DFT results

Calculations on CaHF (space group F-43m) with DFT-r2SCAN yield a formation energy of -2.4 eV per atom. With r2SCAN+rVV10, we obtain for Sn4Bi3 (space group R-3m) a formation energy of 0.1 eV per atom. With DFT-r2SCAN, we obtain for La3Sb5O12 (space group I-43m, #217) a formation energy of -2.4 eV per atom. Calculations on ZnGeAs2 (space group Pna21, #33) with r2SCAN+rVV10 yield a formation energy of -0.2 eV per atom. In the lab, ZnGeAs2 (I-42d) shows a formation enthalpy of -73.2 kJ/mol. With DFT-r2SCAN, we obtain for Ba2NpS6 (space group I-4m2) a formation energy of -1.8 eV per atom. Calculations on BaAl2TeBr6 (space group P1, #1) with r2SCAN+rVV10 yield a formation energy of -1.5 eV per atom. Calculations on SrPdAs (space group P213, #198) with r2SCAN+rVV10 yield a formation energy of -1.0 eV per atom. Calculations on tetragonal Ni12P5 with DFT-r2SCAN yield a formation energy of -0.5 eV per atom.